Calculated properties

We ran GGA-PBEsol on a neutral Mg vacancy in Sr2MgS3 [P-3m1] (24-atom cell) (remark: doubtful: the moment doesn't fit the electron count, so bands are partly filled on this k-mesh) and found that its total magnetic moment per cell is 0.994 μB and its maximum site-projected spin moment is 0.120 μB.
We ran r2SCAN+rVV10 on the neutral $\mathrm{Ni_{Mg}}$ defect in NiMg$_{6}$O$_{8}$ [Fm$\bar{3}$m, no. 225] (30-site supercell) and found that its total magnetic moment per cell is 2 μB and its maximum site-projected spin moment is 1.670 μB.
We ran r2SCAN+rVV10 on the neutral $\mathrm{V_{Ti}}$ defect (site 2 of 3) in Ti$_{3}$LiO$_{6}$ [R3, no. 146] (40-site supercell) and found that its total magnetic moment per cell is 0.000 μB and its maximum site-projected spin moment is 0.000 μB.
When the $\mathrm{Na_{Y}}$ defect (site 1 of 2) in cubic Y$_{2}$O$_{3}$ (1 out of 16) is calculated with DFT-LDA, the total magnetic moment per cell is 1.992 μB and the maximum site-projected spin moment is 0.146 μB.
We ran AK13 on Sn substituting for Sb in Cs2Ba3Cu2Sb2S10 [P-1] (1 in 4) and found that its total magnetic moment per cell is 0.995 μB and its maximum site-projected spin moment is 0.168 μB.
We ran r2SCAN meta-GGA on the neutral $\mathrm{V_{N}}$ defect (site 2 of 3) in Al$_{5}$ScN$_{6}$ [P$\bar{4}$m2, no. 115] (48-site supercell) (remark: doubtful: the moment doesn't fit the electron count, so bands are partly filled on this k-mesh) and found that its total magnetic moment per cell is 0.556 μB and its maximum site-projected spin moment is 0.051 μB.
When the $\mathrm{Rh_{Si}}$ defect in SiN$_{2}$ [Pa$\bar{3}$, no. 205] (1 out of 16) is calculated with r2SCAN+rVV10, the total magnetic moment per cell is 1 μB and the maximum site-projected spin moment is 0.447 μB.
We ran r2SCAN meta-GGA on the neutral $\mathrm{V_{Bi}}$ defect in BiNa$_{2}$Cs [R$\bar{3}$m, no. 166] (32-site supercell) (remark: doubtful) and found that its total magnetic moment per cell is 0.926 μB.
When the $\mathrm{Pb_{Sc}}$ defect in Sc$_{6}$TeO$_{12}$ [R$\bar{3}$, no. 148] (1 out of 12) is calculated with TASK, the total magnetic moment per cell is 1 μB and the maximum site-projected spin moment is 0.315 μB.
When the $\mathrm{Cr_{Ge}}$ defect in Ge (1 out of 54) is calculated with r2SCAN0, the total magnetic moment per cell is 2 μB and the maximum site-projected spin moment is 3.392 μB.
We ran LAK on the $\mathrm{Al_{Si}}$ defect in Li$_{2}$SiO$_{3}$ [Cmc2$_{1}$, no. 36] (1 out of 6) and found that its total magnetic moment per cell is 1 μB and its maximum site-projected spin moment is 0.373 μB.
When the $\mathrm{O_{Cl}}$ defect (6-fold site) in Tl$_{5}$Cl$_{3}$Br$_{2}$ [C2/m, no. 12] (O doping level: 16.7%) is calculated with r2SCAN meta-GGA, the total magnetic moment per cell is 1 μB and the maximum site-projected spin moment is 0.488 μB.
We ran GGA-PBEsol on a neutral Ni-on-Pd antisite in Pd2NiZn [Fm-3m] (32-atom cell) and found that its total magnetic moment per cell is 4.623 μB and its maximum site-projected spin moment is 0.483 μB.
When the $\mathrm{Ni_{V}}$ defect in VMgO$_{3}$ [Cmcm, no. 63] (Ni doping level: 25%) is calculated with GGA-PBEsol (remark: doubtful: the moment doesn't fit the electron count, so bands are partly filled on this k-mesh), the total magnetic moment per cell is 2.641 μB and the maximum site-projected spin moment is 1.671 μB.
When a neutral Ge vacancy in Cu2MnGeSe4 [Pmn21] (32-atom cell) is calculated with vdW-DF-C09, the total magnetic moment per cell is 16 μB and the maximum site-projected spin moment is 4.305 μB.
We ran r2SCAN meta-GGA on the $\mathrm{O_{F}}$ defect in rutile NiF$_{2}$ [P4$_{2}$/mnm, no. 136] (1 out of 16) and found that its total magnetic moment per cell is 1 μB and its maximum site-projected spin moment is 1.809 μB.
When a neutral Br vacancy in a sheet of Bi2O2ClBr (under -2% of biaxial strain in its plane, 24-atom cell) is calculated with HSE06 hybrid DFT (remark: doubtful), the total magnetic moment per cell is 0.000 μB and the maximum site-projected spin moment is 0.000 μB.
When Ga substituting for Cd (next to 4 S) in Mg2Cd3S4Te [I-4m2] (1 in 15) is calculated with GGA-PBEsol (remark: doubtful), the total magnetic moment per cell is 0.250 μB and the maximum site-projected spin moment is 0.045 μB.
When Hf substituting for Nb in Li3NbO4 [I-43m] (1 in 4) is calculated with GGA-PBEsol, the total magnetic moment per cell is 1 μB and the maximum site-projected spin moment is 0.151 μB.
When Zr substituting for Ru in B20 RuGe [P213] (1 in 16) is calculated with rVV10 (remark: doubtful: the moment doesn't fit the electron count, so bands are partly filled on this k-mesh), the total magnetic moment per cell is 1.681 μB and the maximum site-projected spin moment is 0.239 μB.
We ran r2SCAN meta-GGA on the neutral $\mathrm{N_{Br}}$ defect in Ba$_{2}$CN$_{2}$BrI [Cm, no. 8] (28-site supercell) and found that its total magnetic moment per cell is 2 μB and its maximum site-projected spin moment is 1.803 μB.
When the neutral $\mathrm{V_{Ba}}$ defect in Pb$_{2}$BaI$_{6}$ [R$\bar{3}$m, no. 166] (36-site supercell) is calculated with DFT-LDA, the total magnetic moment per cell is 1.919 μB and the maximum site-projected spin moment is 0.133 μB.
When the neutral $\mathrm{V_{Ti}}$ defect in MnTiO$_{4}$ [P2/c, no. 13] (24-site supercell) is calculated with r2SCAN meta-GGA (remark: not the ground state), the total magnetic moment per cell is 8 μB and the maximum site-projected spin moment is 2.412 μB.
We ran r2SCAN meta-GGA on the neutral $\mathrm{Co_{In}}$ defect in CoInF$_{6}$ [R$\bar{3}$, no. 148] (32-site supercell) and found that its total magnetic moment per cell is 20 μB and its maximum site-projected spin moment is 3.243 μB.
We ran r2SCAN+rVV10 on the $\mathrm{Mo_{Cr}}$ defect in CrPO$_{5}$ [Cc, no. 9] (1 out of 4) and found that its total magnetic moment per cell is 4 μB and its maximum site-projected spin moment is 1.585 μB.
When a neutral H interstitial in CuGa5O8 [F-43m] (28-atom cell) is calculated with HSE06 hybrid DFT, the total magnetic moment per cell is 0.025 μB and the maximum site-projected spin moment is 0.009 μB.
We ran r2SCAN+rVV10 on the neutral $\mathrm{V_{Cl}}$ defect in Ba$_{3}$SiCl$_{2}$ [Immm, no. 71] (30-site supercell) (remark: doubtful: the moment doesn't fit the electron count, so bands are partly filled on this k-mesh) and found that its total magnetic moment per cell is 1.108 μB and its maximum site-projected spin moment is 0.031 μB.
We ran SOGGA on the neutral $\mathrm{V_{As}}$ defect in UAsS [I4/mmm, no. 139] (30-site supercell) (remark: doubtful) and found that its total magnetic moment per cell is 20.43 μB.
We ran r2SCAN meta-GGA on the $\mathrm{Pt_{Co}}$ defect in ZnNi$_{2}$Co [I4/mmm, no. 139] (1 out of 8) (remark: doubtful) and found that its total magnetic moment per cell is 20.71 μB.
When the $\mathrm{In_{V}}$ defect in VFr$_{2}$Br$_{6}$ [Fm$\bar{3}$m, no. 225] (1 out of 4) is calculated with r2SCAN meta-GGA, the total magnetic moment per cell is 2.01 μB and the maximum site-projected spin moment is 0.842 μB.
We ran r2SCAN meta-GGA on a neutral O vacancy (site 2 of 4) in NiAsO2 [P1] (32-atom cell) (remark: not the ground state) and found that its total magnetic moment per cell is 8 μB and its maximum site-projected spin moment is 1.621 μB.
We ran TASK on the neutral $\mathrm{V_{Bi}}$ defect (site 3 of 3) in Bi$_{2}$S$_{3}$ [P$\bar{1}$, no. 2] (30-site supercell) (remark: doubtful) and found that its total magnetic moment per cell is 0.332 μB and its maximum site-projected spin moment is 0.047 μB.